Computed values

Formula  System  Functional  Remark  Shortest B(adsorbate)-O(surface) bond length [Å]  Shortest O-H···F hydrogen bond length, from surface H to acceptor F [Å]  Maximum change in B–F bond length upon adsorption [Å]
BF3 adsorbed on GaN(0001), with OH on three in four of the top Ga atoms and H2O on the rest  coverage 0.95 per nm², intact  r2SCAN+rVV10  the slab has an unscreened polarization field; the surface is metastable, as it has a lower form  1.49  1.77  0.118